Formula & Space group & System & Functional & Mean transverse strain [%] \\
\hline
rutile ZnF$_2$ & - & +3% uniaxial strain along [001] & PBE & -1.236 \\
AgCo7O8 & R-3m & -1.5% uniaxial strain along [0001] & PBE & 0.740 \\
MgZn$_3$O$_4$ (magnesium zinc oxide) & P3m1 & -1.6% uniaxial strain along [1-100] & LDA & 0.592 \\
24R-ZnS & - & +2% uniaxial strain along [0001] & PBEsol & -0.477 \\
PbSiGe$_2$ & R3m & +2.4% uniaxial strain along [0001] & PBE & -0.508 \\
Ba3Zr2TiO9 & P4/mmm & +1% uniaxial strain along [110] & r2SCAN & -0.237 \\
Zn$_8$S$_5$Se$_3$ & P3m1 & -1% uniaxial strain along [1-100] & r2SCAN & 0.292 \\
low cristobalite (SiO$_2$) & - & -2% uniaxial strain along [110] & PBE & -0.029 \\
HfZr2TiO8 & I-4 & +3% uniaxial strain along [001] & PBEsol & -0.465 \\
Ge$_5$Si$_3$ & P3m1 & -2.4% uniaxial strain along [11-20] & PBEsol & 0.514 \\
LaLuAl$_2$O$_6$ (lanthanum lutetium aluminum oxide) & I$\bar{4}$2m & +3.6% uniaxial strain along [001] & PBE & -1.152 \\
Sr$_2$ZrRuO$_6$ (strontium zirconium ruthenium oxide) & I4/m & -1% uniaxial strain along [001] & PBE & 0.273 \\
Nb$_2$CN & P4/nmm & -0.8% uniaxial strain along [001] & r2SCAN & 0.128 \\
NiAs-type CuSn & - & +2.25% uniaxial strain along [0001] & PBE & -0.507 \\
L10 FeNi & P4/mmm & +1% uniaxial strain along [001] & PBEsol & -0.383 \\
Sc$_3$In$_2$N$_5$ (scandium indium nitride) & R$\bar{3}$m & -2% uniaxial strain along [0001] & PBEsol & 0.429 \\